Calculated properties

Task: estimate the r²SCAN+SOC result for a Cd substitutional on Al (next to 6 Al and 6 V) in TiV3Al2C2 in P3m1 (site fraction 1/8).
Answer: density of states within about 0.4 eV of the Fermi level 0.492 states/eV per atom

Q: What does DFT-PBE give for Lu substituting for Er in ErYFe4 in F-43m (1 in 4)?
A: The density of states within about 0.4 eV of the Fermi level is 1.473 states/eV per atom, the spin polarisation near the Fermi level is -44.63 %, the net spin moment of the cell is 33.95 μB and the largest spin moment on one atom is 2.447 μB.

Task: estimate the DFT-r2SCAN result for a neutral Mg-on-Ca antisite defect in hexagonal Laves phase CaMg2 (36-atom host supercell).
Answer: density of states within about 0.4 eV of the Fermi level 0.588 states/eV per atom

Task: estimate the PBE+D3(BJ) result for HfZrS3Te in P3m1 (remark: doubtful).
Answer: density of states within about 0.4 eV of the Fermi level 0.205 states/eV per atom

Q: What does DFT-PBE give for LiCdSn in P6_3/mmc?
A: The density of states within about 0.4 eV of the Fermi level is 0.370 states/eV per atom.

Q: What does DFT-PBEsol give for a neutral W vacancy (site 2 of 2) in Ti2W2Cu in Cm (25-atom host supercell)?
A: The density of states within about 0.4 eV of the Fermi level is 1.054 states/eV per atom.

Q: What does DFT-PBEsol give for a neutral C interstitial in TaSi3C4 in P3m1 (32-atom host supercell)?
A: The density of states within about 0.4 eV of the Fermi level is 0.197 states/eV per atom.

Task: estimate the DFT-PBE result for a neutral Hf vacancy (3-fold site) in Hf2Zr2N3 in R3m (-0.8% biaxial strain in the (0001) plane of the ordered structure, 28-atom supercell) (remark: doubtful).
Answer: density of states within about 0.4 eV of the Fermi level 0.430 states/eV per atom